{"formula": "a-HfO2 slab with 6.7 surface OH per nm²", "case": "reaction HfCl4 → HfCl3* + Cl* at a full inhibitor layer of CF3C2H4SH (bound by CF3C2H4SH + OH* → C3H4SF3* + H2O; 3.3 per nm²), A = 1.19 nm², P = 10 Pa", "xc": "transition-state theory on HSE06-D3(BJ)//r²SCAN+rVV10", "remark": "not checked against measurements; from a constrained structure, not a true saddle; one patch of a glass that a learned potential made; the top may be a constrained point on the way into the layer; with estimated vibrations", "log10 k_fwd (k_fwd in s⁻¹, adsorbed reactant) at 250 °C": 6.3}